With PET-OMat-S (machine-learned potential), we obtain for the (100) face of PtNiAlAs in #31 (7.4 Å film) an E_surf of 1.12 J m-2.

Calculations on the (100) face of LaIrSi3 in #107 (4.3 Å film) with PBE yield a ⟨dNN⟩ of 2.542 Å, a slab thickness between the outermost nuclei of 2.389 Å and a shortest interatomic distance of 2.395 Å.

Calculations on the (11-20) face of GaAlO3 in #161 (4.9 Å film) with PBE+D3(BJ) yield a valence band maximum below the vacuum level of 6.72 eV.

Calculations on Ag3ClF2 in #139 with PBE (remark: doubtful: the cell is unstable against strain in DFT) yield a G_VRH of 5.93 GPa, a polycrystalline Young's modulus (Hill) of 17.11 GPa, a single-crystal elastic constant C11 of 54.11 GPa, a single-crystal elastic constant C12 of 46.48 GPa, a single-crystal elastic constant C13 of 39.39 GPa and a single-crystal elastic constant C33 of 95.39 GPa.

Calculations on HfTi3Si8 in C222 with PW91 yield a density of states within about 0.4 eV of the Fermi energy of 0.343 states/eV per atom.

Calculations on the (010) face of CoNiGeSi in #11 (6.5 Å film) with PBE yield a ⟨dNN⟩ of 2.251 Å, a slab thickness between the outermost nuclei of 4.988 Å and a shortest interatomic distance of 2.206 Å.

With PBEsol, we obtain for the (110) face of RbAuO in #139 (14.0 Å film) an E_surf of 0.20 J m-2.

Calculations on Cs2AgGaCl6 in #164 with MACE-MPA-0 (machine-learned potential) (remark: without LO-TO splitting) yield an ω_max(Γ) of 263 cm^-1.

Calculations on an As_{S} center (site 2 of 2) in ordered InSe0.5S0.5 in #6 (1 in 8) with r²SCAN+rVV10 (remark: doubtful: it includes the strain energy of another functional's geometry) yield a ΔE_sub of 1.86 eV.

Calculations on Cr2ReMoO12 in #6 with rev-vdW-DF2 yield a volume of 11.9 Å3/atom.

Calculations on the (100) face of titanium monosilicide in #65 (3.6 Å film) with PBEsol yield an E_surf of 1.80 J m-2.

With PBE, we obtain for HfMoCN in #156 a volume of 11.3 Å3/atom.

With PBE+D3(BJ), we obtain for AsPS3 in P21/c a direction-averaged hole mass mh (harmonic mean) of 1.142 m₀.

With PBE, we obtain for a neutral V_{Ge} center (next to 3 Ge and 1 Si) in Ge3Si2C in #156 (24-atom cell) (remark: doubtful) a density of states within about 0.4 eV of the Fermi energy of 0.249 states/eV per atom.

With PBEsol, we obtain for a neutral Al_{In} center in In2AlN3 in #44 (30-atom cell) a computed max. energy gap near EF of 0.697 eV and a computed occupied-unoccupied gap of 0.697 eV.

With PBE, we obtain for In2AlGaO6 in #8 (remark: doubtful: it includes the strain energy of another functional's geometry) an E_f of -1.93 eV per atom.